PBE+D3(BJ) run on ordered WS0.25Se1.75 [Pm] finished: hole effective mass (harmonic mean over directions) = 0.810 m0
r²SCAN run on YScTaNbO8 [P2] finished: hole effective mass (harmonic mean over directions) = 2.041 m0
SCAN run on ordered Ba0.5Sr0.5HfO3 [P4/mmm] (remark: doubtful) finished: hole effective mass (harmonic mean over directions) = 1.258 m0
PBEsol run on ordered Mo0.25W0.75S0.5Se1.5, 2D slab, +1% in-plane biaxial strain finished: hole effective mass (harmonic mean over directions) = 0.468 m0, E_strain = 2.745 meV atom⁻¹, mean in-plane stress (σxx + σyy)/2 (negative in compression) = 1.510 N/m
PBEsol run on Al2Sn2O7 [C2/m] (remark: doubtful: it relaxed to a cell whose proportions differ from the given one's by over 8%) finished: hole effective mass (harmonic mean over directions) = 1.729 m0
PBE run on ordered AlP0.75As0.25 [R3m], uniaxially strained by -1% along [1-100] finished: hole effective mass (harmonic mean over directions) = 0.338 m0, E_strain = 0.835 meV atom⁻¹, uniaxial stress (tension positive) = -1.199 GPa
vdW-DF run on germanium(II) fluoride [Pnma], uniaxially strained by -1.5% along [010] (remark: doubtful) finished: hole effective mass (harmonic mean over directions) = 8.236 m0
PBEsol run on RbMnSb [P4/nmm], (001) plane strained biaxially by +1.5% (remark: doubtful) finished: hole effective mass (harmonic mean over directions) = 0.818 m0